Computed values

the transition state of the gas-phase oxidative addition Rh(C2H4)(acac) + N2H4 → Rh(C2H4)(acac)(NH2)2 (singlet path; acac: acetylacetonate) was studied in ωB97X-D3(BJ) (remark: spin-contaminated), where its N-N distance (breaking bond) equals 1.90 Å, its N-N Mayer bond order (breaking bond) equals 0.59, its Rh-N distance (shorter forming bond) equals 1.98 Å, its Rh-N Mayer bond order (shorter forming bond) equals 0.69, its Rh-N distance (longer forming bond) equals 2.24 Å and its Rh-N Mayer bond order (longer forming bond) equals 0.50.